First-principles data

cubic HfO2 (Fm-3m, no. 225) was studied in LDA, where its structural energy difference relative to the Pca21 form equals 38.71 meV per atom.